zinc-blende Si0.5Ge0.5, [001] axis strained uniaxially by +2%; PBE0; calculated band gap 1.63 eV [lab value: Si0.5Ge0.5 (alloy, amorphous): optical gap 1.43 eV (film, hydrogenated a-Si,Ge:H, about 50 at.% Ge, magnetron sputtered, Tauc plot)]
ordered NaIn0.5Ga0.5Se2 (I-4); N12-SX; calculated band gap 2.68 eV
PtPd15 (P-6m2); PBEsol+SOC; calculated band gap 0.00 eV
K2PbCd2Te4 (C2/m); HSE06 hybrid DFT; calculated band gap 1.78 eV
WC-type NbN (P-6m2); HSE06 hybrid DFT; calculated band gap 0.00 eV [lab value: NbN (phase not stated): band gap 0 eV (a metal, no gap)]
La2SbBr2 (P-3m1); SG4; calculated band gap 0.00 eV
Mn5Ge (R32); HSE06 hybrid DFT (remark: not the ground state); calculated band gap 0.00 eV
BiN2F5 (Immm); HSE06+D3; calculated band gap 4.47 eV
AgSe2O5 (C2/c), -4.5% biaxial strain in the (001) plane; r2SCAN+D3(BJ); calculated band gap 0.00 eV
C10H14O4Pt (P-1), +0.5% biaxial strain in the (001) plane; r2SCAN0; calculated band gap 4.51 eV
BaCa2Pb (Cmcm); HSE06 hybrid DFT; calculated band gap 0.00 eV
W3CrO12 (Cm), +3% biaxial strain in the (001) plane; DFT (PBEsol); calculated band gap 1.39 eV
Pt2CuAl4 (R-3m); BLYP; calculated band gap 0.00 eV
Cs3RhF6 (C2/m); DD-RSH-CAM; calculated band gap 9.03 eV
ordered NbMo2.5W2.5 (P2/c), (001) plane strained biaxially by -0.5%; HISS; calculated band gap 0.00 eV
In4BAs3Sb2 (Cm), on the lattice of Ga4BAs3Sb2; optB88-vdW; calculated band gap 0.00 eV